DFT results

Calculations on Fm-3m Rb2S (111) covered by Pm-3m Fe4N (111) with r2SCAN+rVV10 yield a shortest distance across of 2.88 Å and an interface dipole of 2.69 eV. With r2SCAN+rVV10, we obtain for R-3m Sb2Te3(0001) on Fdd2 PtF4(100) a work of separation of 0.74 J/m², a shortest distance across of 2.65 Å and an interface dipole of -4.95 eV.